DFT results

According to HSE06 on r²SCAN+rVV10 geometries, rock-salt GaN co-doped with 8.33 at.% Zn and 8.33 at.% Ti (cation basis) (fully relaxed Ga<sub>40</sub>Zn<sub>4</sub>Ti<sub>4</sub>N<sub>48</sub> supercell, one special quasi-random structure) (remark: not checked against measurements) has a valence band offset relative to the wurtzite phase (anion-aligned) of 0.00 eV and a CBM offset from the wurtzite phase with alignment at the anions of -0.49 eV.
At the HSE06 on r²SCAN+rVV10 geometries level, the zinc-blende phase of GaN in which magnesium substitutes for 8.33% of the cations and oxygen for 8.33% of the anions (fully relaxed Ga<sub>44</sub>Mg<sub>4</sub>N<sub>44</sub>O<sub>4</sub> supercell, one special quasi-random structure) (remark: not checked against measurements) shows a valence band offset relative to the wurtzite phase (anion-aligned) of 0.06 eV and a CBM offset from the wurtzite phase with alignment at the anions of -0.16 eV.
According to HSE06 on r²SCAN+rVV10 geometries, cubic zinc-blende GaN with 50% of the cations substituted by Gd (fully relaxed Ga<sub>24</sub>Gd<sub>24</sub>N<sub>48</sub> supercell, one special quasi-random structure) (remark: not checked against measurements; 4f levels left out) has a valence band offset relative to the wurtzite phase (anion-aligned) of 0.00 eV and a CBM offset from the wurtzite phase with alignment at the anions of -0.16 eV.
At the HSE06 on r²SCAN+rVV10 geometries level, zinc blende AlN with Mg on 33.3% of the cation sites and V on 16.7% of the cation sites (stress-free, one quasi-random Al24Mg16V8N48 cell) (remark: not checked against measurements) shows a valence band offset relative to the wurtzite phase (anion-aligned) of 0.35 eV and a CBM offset from the wurtzite phase with alignment at the anions of -0.33 eV.
At the HSE06 on r²SCAN+rVV10 geometries level, zb-AlN:O (12.5% of anion sites) with compensating cation vacancies (4.17% of cation sites) (Al<sub>46</sub>N<sub>42</sub>O<sub>6</sub> cell at its equilibrium lattice parameters) (remark: not checked against measurements) shows a valence band offset relative to the wurtzite phase (anion-aligned) of 0.09 eV and a CBM offset from the wurtzite phase with alignment at the anions of -0.94 eV.
At the HSE06 on r²SCAN+rVV10 geometries level, cubic (B1) Al<sub>0.75</sub>Sc<sub>0.25</sub>N with 4.17% cation-site Be and 4.17% anion-site O substitution (fully relaxed Al<sub>34</sub>Sc<sub>12</sub>Be<sub>2</sub>N<sub>46</sub>O<sub>2</sub> supercell, one special quasi-random structure) (remark: not checked against measurements) shows a valence band offset relative to the wurtzite phase (anion-aligned) of 1.01 eV and a CBM offset from the wurtzite phase with alignment at the anions of -0.63 eV.
According to HSE06 on r²SCAN+rVV10 geometries, Ca/Hf co-substituted AlN in the layered hexagonal phase, kept flat, with cation-site fractions of 8.33% and 8.33%, respectively (fully relaxed Al<sub>40</sub>Ca<sub>4</sub>Hf<sub>4</sub>N<sub>48</sub> supercell, one special quasi-random structure) (remark: not checked against measurements) has a valence band offset relative to the wurtzite phase (anion-aligned) of 0.66 eV and a CBM offset from the wurtzite phase with alignment at the anions of 0.19 eV.
According to HSE06 on r²SCAN+rVV10 geometries, Zn/Ti co-substituted GaN in the layered hexagonal phase, kept flat, with cation-site fractions of 16.7% and 16.7%, respectively (fully relaxed Ga<sub>32</sub>Zn<sub>8</sub>Ti<sub>8</sub>N<sub>48</sub> supercell, one special quasi-random structure) (remark: not checked against measurements) has a valence band offset relative to the wurtzite phase (anion-aligned) of 0.31 eV and a CBM offset from the wurtzite phase with alignment at the anions of -0.23 eV.
At the HSE06 on r²SCAN+rVV10 geometries level, Hf-substituted GaN in the rocksalt structure (cation-site occupancy: 6.25% Hf, 2.08% compensating vacancies) (fully relaxed Ga<sub>44</sub>Hf<sub>3</sub>N<sub>48</sub> supercell, one special quasi-random structure) (remark: not checked against measurements) shows a valence band offset relative to the wurtzite phase (anion-aligned) of -0.72 eV and a CBM offset from the wurtzite phase with alignment at the anions of -1.01 eV.
At the HSE06 on r²SCAN+rVV10 geometries level, zinc blende ZnO co-doped with 16.7% Na and 16.7% Al on the cation sites (fully relaxed Zn<sub>32</sub>Na<sub>8</sub>Al<sub>8</sub>O<sub>48</sub> supercell, one special quasi-random structure) (remark: not checked against measurements) shows a valence band offset relative to the wurtzite phase (anion-aligned) of -0.43 eV and a CBM offset from the wurtzite phase with alignment at the anions of -0.05 eV.
According to HSE06 on r²SCAN+rVV10 geometries, B-alloyed layered hexagonal AlN (buckling fixed at zero) with an overall B cation fraction of 8.33% and layer-by-layer dopant filling of contiguous basal planes (Al<sub>44</sub>B<sub>4</sub>N<sub>48</sub> cell at its equilibrium lattice parameters) (remark: not checked against measurements) has a valence band offset relative to the wurtzite phase (anion-aligned) of 0.53 eV and a CBM offset from the wurtzite phase with alignment at the anions of -0.24 eV.
According to HSE06 on r²SCAN+rVV10 geometries, h-BN-like GaN with 18.8% Ti and 6.25% compensating vacancies on the cation sublattice, constrained to be planar (fully relaxed Ga<sub>36</sub>Ti<sub>9</sub>N<sub>48</sub> supercell, one special quasi-random structure) (remark: not checked against measurements) has a valence band offset relative to the wurtzite phase (anion-aligned) of 0.01 eV and a CBM offset from the wurtzite phase with alignment at the anions of -0.21 eV.